Computed values

Q: What does r2SCAN give for Cs2VCl4Br2 in I4/mmm, tetragonal?
A: The unit cell dimension a is 7.460 angstrom, the unit-cell parameter c is 10.27 angstrom, the crystal density is 3.595 g cm⁻³, the mean nearest-neighbour distance is 2.664 angstrom and the minimum nearest-neighbour distance is 2.314 angstrom.

Q: What does r2SCAN give for a Zn dopant on an Al site (site 2 of 2) in Ti5Ru8Al3 in P2/m, monoclinic (1 of 6 replaced)?
A: The unit cell dimension a is 6.784 angstrom, the unit-cell parameter b is 3.054 angstrom, the unit-cell parameter c is 10.89 angstrom, the average distance from the impurity site to the 14 nearest atoms is 2.793 angstrom and the volumetric strain based on volume per atom is 0.007 %.

Task: estimate the r2SCAN result for Au substituting for Ru (site 3 of 3) in Mo2Ru5 in R-3m (5% Au).
Answer: unit cell dimension a 2.721 angstrom, unit-cell parameter c 46.78 angstrom, average distance from the impurity site to the 12 nearest atoms 2.745 angstrom and volumetric strain based on volume per atom 0.848 %

Task: estimate the PBEsol result for a Ge dopant on an As site (next to 2 Al and 2 Ga) in Ga2AlAs3 in I-4m2, tetragonal (doped with 16.7% germanium and biaxially strained by -1.2% in the (001) plane).
Answer: unit cell dimension a 3.963 angstrom, unit-cell parameter c 17.55 angstrom, average distance from the impurity site to the 4 nearest atoms 2.457 angstrom and volumetric strain based on volume per atom 1.482 %

Q: What does r2SCAN give for a Si dopant on a Ge site in Zr2Fe3Ge in P6_3/mmc, hexagonal (1 of 6 replaced)?
A: The unit cell dimension a is 5.011 angstrom, the unit-cell parameter c is 8.289 angstrom, the average distance from the impurity site to the 6 nearest atoms is 2.521 angstrom and the volumetric strain based on volume per atom is -0.529 %.

Task: estimate the r2SCAN result for an As dopant on a Te site (site 1 of 2) in LaYCu2O2Te2 in P4mm, tetragonal (1 of 8 replaced).
Answer: unit cell dimension a 4.066 angstrom, unit-cell parameter c 9.334 angstrom, average distance from the impurity site to the 4 nearest atoms 2.422 angstrom and volumetric strain based on volume per atom -1.349 %

Q: What does r2SCAN give for Sc on a lattice site in rhombohedral antimony (x_Sc = 6.25%)?
A: The unit cell dimension a is 4.321 angstrom, the unit-cell parameter c is 11.31 angstrom, the average distance from the impurity site to the 6 nearest atoms is 3.040 angstrom and the volumetric strain based on volume per atom is -3.527 %.

Task: estimate the r2SCAN result for Zr2TiRuN4 in P2_1/m, monoclinic.
Answer: unit cell dimension a 5.172 angstrom, unit-cell parameter b 3.221 angstrom and unit-cell parameter c 10.43 angstrom

Task: estimate the r2SCAN+rVV10 result for CoSeS in P3m1, trigonal.
Answer: unit cell dimension a 3.353 angstrom, unit-cell parameter c 5.072 angstrom, crystal density 5.714 g cm⁻³, mean nearest-neighbour distance 2.268 angstrom and average spacing between neighboring layers 5.072 angstrom

Q: What does r2SCAN give for an Al dopant on a Mo site (next to 4 Se and 2 Te) in a sheet of Mo2VSe5Te (1 of 6 replaced)?
A: The unit cell dimension a is 3.345 angstrom, the unit-cell parameter b is 17.77 angstrom, the out-of-plane distance between the outermost atoms is 3.913 angstrom, the average distance from the impurity site to the 6 nearest atoms is 2.691 angstrom and the relative change in area per atom is 0.834 %.

Task: estimate the r2SCAN result for a Br dopant on a Se site (site 1 of 7) in a sheet of ordered In0.25Ga0.75Se0.875S0.125 (1 of 14 replaced).
Answer: unit cell dimension a 3.851 angstrom, unit-cell parameter b 13.29 angstrom, out-of-plane distance between the outermost atoms 5.307 angstrom, average distance from the impurity site to the 3 nearest atoms 2.685 angstrom and relative change in area per atom 1.394 %

Task: estimate the r2SCAN result for a Si dopant on a P site (3-fold site) in In3B2P2As3 in Cm, monoclinic (1 of 6 replaced).
Answer: unit cell dimension a 20.76 angstrom, unit-cell parameter b 3.743 angstrom, unit-cell parameter c 5.457 angstrom, average distance from the impurity site to the 3 nearest atoms 2.151 angstrom and volumetric strain based on volume per atom -0.485 %